DFT results

r²SCAN gives LaZnH [P4/mmm] a formation energy of -0.36 eV/atom.
GGA-PBE predicts that Sc2Ta3C5 [R-3m] has a formation energy of -0.69 eV/atom.
r2SCAN+rVV10 gives Li5BiS4 [R-3m] a formation energy of -1.23 eV/atom.
r2SCAN+rVV10 predicts that Lu2CI2 [P-3m1] has a formation energy of -1.17 eV/atom.
r²SCAN predicts that CrMoF6 [P21/c] has a formation energy of -2.84 eV/atom.
r2SCAN+rVV10 gives NaRhAs [P4/nmm] a formation energy of -0.57 eV/atom.
HSE predicts that Na2CoP2O7 (sodium cobalt pyrophosphate) [C2/c] has a formation energy of -2.22 eV/atom.
r²SCAN predicts that K3Ni4Co2Te6 [Immm] has a formation energy of -0.43 eV/atom.
r²SCAN predicts that Ag3Pb(PO4)2 [C2/m] has a formation energy of -1.51 eV/atom.
r2SCAN+rVV10 predicts that LaAuCdAs2 [P3m1] has a formation energy of -0.82 eV/atom.
r2SCAN+U gives CoI2 (cobalt iodide) [C2] a formation energy of -0.29 eV/atom. Measurements on CoI2 (P-3m1) find a formation enthalpy of -88.7 kJ/mol (298 K).
r2SCAN+rVV10 predicts that KTiF3 [Pm-3m] has a formation energy of -3.16 eV/atom.